Computed values

Formula & Functional & Remark & Result \\
\hline
sodium(110) on titanium monosilicide (210), lattice match 2 & r2SCAN+rVV10 & - & work of separation per unit area 1.03 J m⁻²; closest atomic contact across the interface 2.91 angstrom; contact potential difference (CPD) -1.53 eV \\
ruthenium monosilicide (100) on trigonal silica(01$\bar{1}$1), lattice match 3 & r2SCAN+rVV10 & - & work of separation per unit area 1.13 J m⁻²; closest atomic contact across the interface 1.69 angstrom; potential step due to the interface dipole -0.536 eV \\
hexagonal niobium nitride (10$\bar{1}$0) on CaPtO$_3$(011), lattice match 2 & r2SCAN+rVV10 & this method failed a lab check: work of separation & work of separation per unit area 1.65 J m⁻² \\
P4/nmm BiOI(001) on Pm-3m CsAu(100) & r2SCAN+rVV10 & - & work of separation per unit area 0.240 J m⁻²; closest atomic contact across the interface 3.13 angstrom; potential step due to the interface dipole -0.414 eV \\
yttrium disilicate (110) on tetragonal barium titanate (100) & r2SCAN+rVV10 & - & work of separation per unit area 1.47 J m⁻²; closest atomic contact across the interface 2.01 angstrom; potential step due to the interface dipole -0.408 eV \\
magnesium indium sulfide (100) on indium sulfide (001) & r2SCAN+rVV10 & - & work of separation per unit area 0.359 J m⁻²; closest atomic contact across the interface 2.61 angstrom; potential step due to the interface dipole 0.235 eV \\
A15 tungsten(110) on copper(110), lattice match 2 & r2SCAN+rVV10 & - & work of separation per unit area 4.39 J m⁻²; closest atomic contact across the interface 2.44 angstrom; contact potential difference (CPD) 0.179 eV \\
bismuth oxyselenide (103) on InGaP$_2$(100) [zincblende (110)] & r2SCAN+rVV10 & - & work of separation per unit area 0.726 J m⁻²; closest atomic contact across the interface 1.63 angstrom; potential step due to the interface dipole -0.979 eV \\